At the r2SCAN+rVV10 level, Cs2La2PaS6 [C2/m] shows an average Cs Bader charge of 0.82 e, an average La Bader charge of 1.92 e, an average Pa Bader charge of 2.25 e and an average S Bader charge of -1.29 e.
At the r2SCAN+rVV10 level, CaInGaBi [Pmmm] shows an average Ca Bader charge of 1.33 e, an average In Bader charge of -0.15 e, an average Ga Bader charge of -0.35 e and an average Bi Bader charge of -0.83 e.
At the DFT (r2SCAN) level, Sr3Ca [P4/mmm] shows an average Sr Bader charge of 0.31 e and an average Ca Bader charge of -0.94 e.
According to DFT (r2SCAN), Fe2Rh9Ir [P4/mmm] has an average Fe Bader charge of 0.77 e, an average Rh Bader charge of -0.16 e and an average Ir Bader charge of -0.13 e.
According to r2SCAN+rVV10, Ti2PdBi [P-3m1] has an average Ti Bader charge of 0.81 e, an average Pd Bader charge of -1.41 e and an average Bi Bader charge of -0.21 e.
At the DFT (r2SCAN) level, MgTiAgAu [F-43m] shows an average Mg Bader charge of 1.59 e, an average Ti Bader charge of 1.42 e, an average Ag Bader charge of -1.05 e and an average Au Bader charge of -1.96 e.
According to DFT (r2SCAN), TiTaPd [P4/nmm] has an average Ta Bader charge of 0.49 e and an average Pd Bader charge of -1.12 e.
At the DFT (r2SCAN) level, Ca3Pt2As3 [Cmcm] shows an average Ca Bader charge of 1.44 e, an average Pt Bader charge of -1.06 e and an average As Bader charge of -0.73 e.
According to DFT (r2SCAN), La4ON3 [Pm-3m] has an average La Bader charge of 1.74 e, an average O Bader charge of -1.46 e and an average N Bader charge of -1.84 e.
According to DFT (r2SCAN), Ta2Pd3Se8 [Pbam] has an average Pd Bader charge of 0.11 e, an average Ta Bader charge of 1.84 e and an average Se Bader charge of -0.50 e.
At the r2SCAN+rVV10 level, Rb3GePSe7 [P-1] shows an average Rb Bader charge of 0.82 e, an average Ge Bader charge of 1.00 e, an average P Bader charge of 0.55 e and an average Se Bader charge of -0.57 e.
At the r2SCAN+U level, CdGaCrO4 [Imma] shows an average Cd Bader charge of 1.28 e, an average Ga Bader charge of 1.98 e, an average Cr Bader charge of 1.86 e and an average O Bader charge of -1.28 e.
According to DFT (r2SCAN), SrPbU2O8 [R-3m] has an average Sr Bader charge of 1.64 e, an average Pb Bader charge of 1.51 e, an average U Bader charge of 2.99 e and an average O Bader charge of -1.14 e.
According to DFT (r2SCAN), BaLa(BO3)2 [R-3] has an average Ba Bader charge of 1.69 e, an average La Bader charge of 2.28 e, an average B Bader charge of 2.41 e and an average O Bader charge of -1.46 e.
According to r2SCAN+U, NiTiTaO6 [P42nm] has an average Ni Bader charge of 1.54 e, an average Ti Bader charge of 2.41 e, an average Ta Bader charge of 3.04 e and an average O Bader charge of -1.16 e.
According to DFT (r2SCAN), Y6PtO12 [R-3] has an average Y Bader charge of 2.23 e, an average Pt Bader charge of 1.98 e and an average O Bader charge of -1.28 e.
At the DFT (r2SCAN) level, Sc4Ru3Si [P4/mmm] shows an average Sc Bader charge of 1.48 e, an average Ru Bader charge of -1.55 e and an average Si Bader charge of -1.30 e.
At the r2SCAN+rVV10 level, Cs2SnTeSe2 [C2/m] shows an average Cs Bader charge of 0.80 e, an average Sn Bader charge of 1.13 e, an average Te Bader charge of -0.86 e and an average Se Bader charge of -0.93 e.
According to r2SCAN+rVV10, La4SeS5 [Immm] has an average La Bader charge of 1.92 e, an average Se Bader charge of -1.27 e and an average S Bader charge of -1.28 e.
At the DFT (r2SCAN) level, Y3Al2 [I4/mcm] shows an average Y Bader charge of 1.39 e and an average Al Bader charge of -2.08 e.
According to DFT (r2SCAN), YPd5P2 [Immm] has an average Y Bader charge of 1.87 e, an average Pd Bader charge of -0.25 e and an average P Bader charge of -0.30 e.
At the r2SCAN+U level, CrSb3(PO4)6 [R3] shows an average Cr Bader charge of 2.04 e, an average Sb Bader charge of 3.31 e, an average P Bader charge of 3.91 e and an average O Bader charge of -1.48 e.
At the DFT (r2SCAN) level, LaNi2B2 [C2/c] shows an average La Bader charge of 1.52 e, an average Ni Bader charge of -0.23 e and an average B Bader charge of -0.53 e.
According to r2SCAN+U, BaCeI4 [C2/c] has an average Ba Bader charge of 1.53 e, an average Ce Bader charge of 1.42 e and an average I Bader charge of -0.74 e.